{"compound": "ditungsten carbide", "space_group": "No. 162", "system": "Ga at the W position", "method": "PBEsol on r²SCAN geometries", "remark": "not checked against measurements", "dissolution energy of Ga with elemental bulk Ga and W as reference states [eV]": 1.69}
{"compound": "single In atom adsorbed on clean AlN(101̄0)", "method": "transition-state theory on HSE06//r²SCAN+rVV10 with r²SCAN+rVV10's prefactor", "remark": "the same calculation in r2SCAN+rVV10 missed its lab check on barriers; only a scale, as the barrier is under 3 kT", "adatom hop rate per path along the easy diffusion direction at 400 °C [s⁻¹]": 1.1e+11}
{"compound": "cobalt", "space_group": "No. 194", "system": "in shear on (0001) along [2-1-10], other stresses relaxed", "method": "RPBE", "remark": "not checked against measurements; in PBEsol an instability sets in before the peak", "critical engineering shear strain at the stress peak [%]": 14}
{"compound": "hafnium silicate", "space_group": "No. 141", "system": "complex formed by a Si-on-Hf antisite and La at the Hf position, charge -2, spin 1/2, about C1 symmetry", "method": "r²SCAN on HSE06 geometries", "total hafnium spin population [electrons]": 0.01, "total lanthanum spin population [electrons]": 0.00, "total oxygen spin population [electrons]": 0.34, "total silicon spin population [electrons]": 0.64}
{"compound": "thermal (plasma-free) ALD of Mo on Mo(111), MoO₂I₂ + NH₃ chemistry", "system": "doses: 10 Pa for 2 s then 100 Pa for 10 s, with 5 s purges", "method": "a mean-field microkinetic model on RPBE//rev-vdW-DF2 (worse than guessing on published processes)", "remark": "this model missed its lab check; a real surface may go on oxidising; saturation is unsure, as dense layers rebuild the surface; no growth of Mo; that may be false, as this functional puts deposition too far uphill", "net Mo gain per ALD cycle at a substrate temperature of 100 °C [atoms/nm²]": 0.00, "net Mo gain per ALD cycle at a substrate temperature of 200 °C [atoms/nm²]": 0.00, "net Mo gain per ALD cycle at a substrate temperature of 300 °C [atoms/nm²]": 0.00, "net Mo gain per ALD cycle at a substrate temperature of 400 °C [atoms/nm²]": -0.052}
{"compound": "gaseous SiH2(NEt2)2", "system": "name: bis(diethylamino)silane (BDEAS)", "method": "binary-encounter-Bethe (BEB) theory on G0W0 levels//ωB97X-D3(BJ)", "remark": "not checked against measurements", "energy of the electron-impact ionisation cross-section maximum [eV]": 72}
{"compound": "SiO2 on Si0.75Ge0.25(001) strained to Si", "system": "Ge atom (bonded to 3 Si at 2.39 to 2.47 Å; 2.1 Å from the defect's centre; 7.4 Å into the Si0.75Ge0.25 from the interface) at a Ge vacancy (charge -1; spin moment 1 μB; 6.3 Å into the Si0.75Ge0.25 from the interface) in a stack", "method": "PBEsol ΔSCF on HSE06 geometries", "remark": "atoms' shifts narrowly missed their lab check; one small model of the interface; the alloy is an ordered stand-in", "Ge 2p chemical shift due to initial-state effects, relative to the same atom in the defect-free system [eV]": -0.59, "screening part of the defect-induced Ge 2p core-level shift (same atom, with vs. without the defect) [eV]": -0.16}
{"compound": "single Ag atom adsorbed on W(110) at a biaxial strain of −3%", "method": "r²SCAN+rVV10", "closest W separation at the energetically most favourable adsorption site [Å]": 2.73, "elevation above the unadsorbed surface's outermost atom at the energetically lowest site [Å]": 2.24, "Bader charge at the lowest-energy site [e]": -0.15, "adatom spin moment magnitude (Hirshfeld) at the preferred adsorption site [μB]": 0.00}
{"compound": "a free-standing (110) film of 4 cation layers cut from non-polar orthorhombic (Pbcn) Hf0.5Zr0.5O2", "system": "indexed on a 5.0 × 5.7 × 5.2 Å cell, Hf and Zr in alternate planes, with 3 H2O taken up on each face per 39 Å² cell", "method": "one-shot HSE06 on r²SCAN+rVV10 orbitals and geometries", "remark": "not checked against measurements; it may have no barrier to the lower form; some molecules are loosely bound and turn easily; sensitive to the arrangement of H; only metastable", "ΔIP vs. bare film (bulk VBM reference, mean of both surfaces) [eV]": 0.25}
{"compound": "encounter complex for gas-phase conversion of ReF₆ and Al(CH₃)₂Cl into ReClF₅ and Al(CH₃)₂F by ligand exchange", "system": "doublet", "method": "ωB97M-V//ωB97X-D3(BJ)", "remark": "not checked against measurements; strong spin-orbit coupling is left out", "enthalpy at 298 K with respect to the infinitely separated reactants [kJ mol⁻¹]": -27.7}
{"compound": "monolayer WS₂", "system": "one impact of a neutral 15 eV Ar atom, incident along the normal, on a line that passes 0.49 Å from S at the top and 1.42 Å from W 1.6 Å below the top, slab at 0 K, depths below the host's highest atom, negative above it", "method": "r²SCAN molecular dynamics", "remark": "one trajectory, not a mean", "kinetic energy of the target slab 69 fs into the simulation [eV]": 6.57, "kinetic energy of the target slab 83.9 fs into the simulation [eV]": 3.96, "kinetic energy of the target slab 96.5 fs into the simulation [eV]": 2.79, "kinetic energy of the target slab 108.7 fs into the simulation [eV]": 2.86, "kinetic energy of the target slab 120.9 fs into the simulation [eV]": 3.43, "kinetic energy of the target slab 162.6 fs into the simulation [eV]": 6.27}
{"compound": "a-InGaZnO (In:Ga:Zn = 3:1:1)", "system": "In atom (bonded to 6 O; 3.95 Å from the defect) at interstitial H (charge -1; as H on metal; nearest metals Zn at 1.6 Å, In at 1.9 Å, In at 2.3 Å, Zn at 3.0 Å and Zn at 3.5 Å)", "method": "HSE06 on r²SCAN geometries", "remark": "such values missed their lab check, which had only other elements; a learned potential made the glass; usually not the lowest form at this charge", "¹¹⁵In NMR quadrupolar coupling parameter C_Q [MHz]": -138}
{"compound": "MoS₂ (6 layers, AbA CaC AbA CaC AbA BcB)", "system": "sites lettered from the bottom, anions in capitals", "method": "rev-vdW-DF2", "remark": "not checked against measurements", "VBM relative to the vacuum level above [eV]": -5.597, "CBM vs. vacuum (top surface) [eV]": -4.678}
{"compound": "diamond(111) fully terminated by H, one H per top-layer C atom", "system": "ordered monolayer of the alkyne C12H5F17 (C-H* + R-C≡CH → C-CH=CHR*, R = 1H,1H,2H,2H-perfluorodecyl), 2.61 molecules per nm², 1 per cell", "method": "rev-vdW-DF2", "number of gauche defects in the tails [per cell]": 0, "⟨N_bonds⟩ (molecule–surface) [per molecule]": 1, "bond length from the molecule's C to the surface's C [Å]": 1.52}
{"compound": "gaseous Co(vtms)(CO)2(NO)", "system": "name: dicarbonyl(nitrosyl)(vinyltrimethylsilane)cobalt", "method": "B2GP-PLYP-D3(BJ)//ωB97X-D3(BJ)", "remark": "not checked against measurements; the double hybrid and the other functionals disagree; spin-contaminated", "vertical electron affinity [eV]": -0.36}
{"compound": "reduced-density amorphous InGaZnO₄ (ρ = 5.24 g cm⁻³)", "system": "Zn atom (neighbours O at 1.94, 1.95, 2.08 and 2.08 Å; nearest metal Zn at 3.09 Å; 2.57 Å from the defect) at interstitial H (charge +1; as a hydroxyl; nearest metals Zn at 2.5 Å, Zn at 2.6 Å, Ga at 3.3 Å, Zn at 3.4 Å and In at 3.4 Å)", "method": "HSE06 on r²SCAN geometries", "remark": "such values missed their lab check; a learned potential made the glass; includes a lasting rearrangement of the glass", "nuclear quadrupole coupling constant C_Q of ⁶⁷Zn [MHz]": 24.4, "electric field gradient asymmetry parameter": 0.43}
{"compound": "amorphous In-Ga oxide (In:Ga = 1:5)", "system": "In atom (with a share of the trapped electrons; neighbours O at 2.15, 2.20, 2.33 and 2.34 Å; nearest metal Ga at 2.62 Å; 2.82 Å from the defect) at interstitial H (charge -1; as a hydroxyl; nearest metals Ga at 2.3 Å, Ga at 2.7 Å, Ga at 2.7 Å, Ga at 2.7 Å and In at 2.8 Å)", "method": "LAK ΔSCF on r²SCAN geometries", "remark": "not checked against measurements; a learned potential made the glass; metals trap two of the electrons, and in HSE06 such forms are almost never as stable as charge +1; includes a lasting rearrangement of the glass; without the cell's charged background, about 0.2 eV higher per unit of positive charge", "EB(In 3d) − ⟨EB(In 3d, defect-free film)⟩ [eV]": -0.25}
{"compound": "ZnTe:Sb (F-43m, [Sb] = 1.1×10²¹ cm⁻³, 6.25% of the Te sublattice)", "system": "periodic array of neutral dopants, at the undoped r2SCAN+rVV10 lattice, no spin-orbit coupling", "method": "LAK on r²SCAN geometries", "remark": "not checked against measurements", "average energy of the Sb p states in the valence band relative to the VB edge [eV]": -0.63, "bottom of the Sb p level in the valence band (above the valence band edge) [eV]": -0.91, "Sb p level top in the VB, measured from the VBM [eV]": -0.32, "Sb p-level occupancy in the valence band [%]": 100, "share on Sb of the Sb p level in the valence band [%]": 32}
{"compound": "interstitial O atom in the vicinity of the a-Al₂O₃/a-SiO₂ interface", "system": "5.5 Å into the amorphous Al2O3 from interface 2, bonded to 1 O at charge +2, bonded to 2 Al at charge -2", "method": "HSE06", "remark": "one site in one model; a metastable level; includes a wider rearrangement of the stack; the defect moves or rebonds away from this site; not converged with the cell's size; its depth differs with its charge; this method missed its lab check; includes rebonding", "total mass-weighted displacement, 0/-1 [amu^½ Å]": 33.0}
{"compound": "reaction CNH* → NH* + C* on Al-terminated D023-ZrAl3(110)", "method": "rev-vdW-DF2", "remark": "this method missed its lab check", "forward activation barrier from the adsorbed reactant [eV]": 0.54}
{"compound": "reaction Co(iPr-dad)2* → Co(iPr-dad)* + iPr-dad* on Co/Si-terminated CoSi(100) precovered with 15.4 Si per nm²", "system": "1.56 nm² cell, iPr-dad: 1,4-diisopropyl-1,4-diazabutadiene", "method": "harmonic transition-state theory on rev-vdW-DF2", "remark": "this method missed its lab check on clean surfaces' barriers; the surface itself rearranges; the layer rearranges into a higher form than its reference, and a lower one may exist; an adsorbed state may be short-lived; the barrier may be far too high, as the path may not begin at the reactant's lowest pose; the layer is metastable; only an estimate, as no saddle converged", "log10 kb (s⁻¹ per site, unit coverages) at 300 °C": -19.2}
{"compound": "WC", "space_group": "P-6m2", "system": "Cl trapped at a vacancy of C, Cl next to 6 W and 8 C, including the vacancy's formation, Cl taken from Cl2 gas, removed C referred to the pure element", "method": "PBEsol on rescaled r²SCAN geometries", "remark": "not checked against measurements", "dissolution energy neglecting zero-point vibrations [eV]": 3.02, "E_sol incl. r2SCAN ZPE [eV]": 3.08}
{"compound": "t-ZrO₂ (101) slab in vacuum (P42/nmc, 6 cation layers)", "system": "indexed on a 3.6 × 3.6 × 5.2 Å cell, bare, doped with 1 Sn for Zr per 45 Å² cell, dopants in the outermost cation layer", "method": "r²SCAN+rVV10", "remark": "this method missed its lab check", "segregation energy from the film's middle (negative if favorable) [eV per Sn]": -0.092}
{"compound": "amorphous In-Ga mixed oxide with a molar In-to-Ga ratio of 2:1", "system": "In atom (neighbours O at 2.04, 2.13, 2.24, 2.27 and 2.30 Å; H at 1.84 Å; nearest metal In at 3.18 Å; 1.84 Å from the defect) at interstitial H (charge -1; as H on metal; nearest metals In at 1.8 Å, In at 2.0 Å, Ga at 2.7 Å, In at 3.5 Å and In at 3.6 Å)", "method": "HSE06 on r²SCAN geometries", "remark": "such values missed their lab check, which had only other elements; a learned potential made the glass; usually not the lowest form at this charge; includes a lasting rearrangement of the glass", "¹¹⁵In NMR quadrupolar coupling parameter C_Q [MHz]": -273, "electric field gradient asymmetry parameter": 0.80}